Calculated properties

Mg5Pt6Al (Immm) / PBEsol+SOC / density of states within about 0.4 eV of the Fermi level: 0.234 states/eV per atom
BiSbAs2 (R3m), Ge substituting for Sb, 1 in 7 / vdW-DF2 / density of states within about 0.4 eV of the Fermi level: 0.177 states/eV per atom
ε-Ti2N (P42/mnm), Sr substituting for Ti, 1 in 16 / optB88-vdW / density of states within about 0.4 eV of the Fermi level: 0.635 states/eV per atom
Ti4Nb3 (P21/m) / BLYP / density of states within about 0.4 eV of the Fermi level: 1.558 states/eV per atom
Ti5Co (P63/mmc) / PBEsol / density of states within about 0.4 eV of the Fermi level: 1.207 states/eV per atom
Hf3Zr3CoSb2 (P-62m), V_{Sb} (q = 0), supercell of 27 atoms / r²SCAN+SOC / density of states within about 0.4 eV of the Fermi level: 0.887 states/eV per atom
Ti2W2C3 (R3m), W_{Ti} (q = 0) (6-fold site), supercell of 28 atoms / r²SCAN / density of states within about 0.4 eV of the Fermi level: 0.368 states/eV per atom
NbWS4 (R3m), Se substituting for S (site 3 of 8), 1 in 24 / HSE06+D3(BJ) / density of states within about 0.4 eV of the Fermi level: 0.293 states/eV per atom
monoclinic V6C5 (C2/m) / r²SCAN / density of states within about 0.4 eV of the Fermi level: 0.464 states/eV per atom
Sc4IrAl3 (Pmmm) / MS-B86bl / density of states within about 0.4 eV of the Fermi level: 0.381 states/eV per atom
Mo2VSe6 (Cm), neutral V interstitial, 27-atom cell / r²SCAN / density of states within about 0.4 eV of the Fermi level: 0.144 states/eV per atom / spin polarisation near the Fermi level: 39.80 % / net spin moment of the cell: 2.042 μB / largest spin moment on one atom: 2.196 μB
IrCu2Al9 (P4/mmm), Sn_{Al} (site 4 of 4), on 1 of 36 sublattice sites / HISS / density of states within about 0.4 eV of the Fermi level: 0.260 states/eV per atom
HfTi3Zn8 (P3m1), V_{Ti} (q = 0) (next to 3 Hf, 1 Ti and 12 Zn), supercell of 36 atoms / PBEsol / density of states within about 0.4 eV of the Fermi level: 0.724 states/eV per atom / spin polarisation near the Fermi level: -9.66 % / net spin moment of the cell: 10.02 μB / largest spin moment on one atom: 1.005 μB
Ni3Sb (Pm-3n), N_{i} (q = 0), supercell of 32 atoms / r²SCAN / density of states within about 0.4 eV of the Fermi level: 0.814 states/eV per atom
D03-ordered Fe3Al, Sc_{Al}, on 1 of 8 sublattice sites / mBEEF / density of states within about 0.4 eV of the Fermi level: 0.767 states/eV per atom / spin polarisation near the Fermi level: -52.11 % / net spin moment of the cell: 59.23 μB / largest spin moment on one atom: 2.611 μB
YCu3Al2 (Cmmm), Lu substituting for Y, 1 in 6 / PBEsol / density of states within about 0.4 eV of the Fermi level: 0.394 states/eV per atom